| Compound | Symmetry | Case | Theory | Remark | Result |
|---|---|---|---|---|---|
| WTi2C2Si | #156 | Zr_Ti (site 3 of 4), 1 in 16 | DFT (r2SCAN) | doubtful: the cells may differ in a second way, such as a distortion that only some of them made, so their differences needn't come from the stated change | substitutional energy 0.24 eV |
| MoCoNi2 | #139 | Co_Ni^{0}, 36-atom cell | DFT (r2SCAN) | - | mean density of states in a window of roughly ±0.4 eV centred on EF 1.102 states/eV per atom |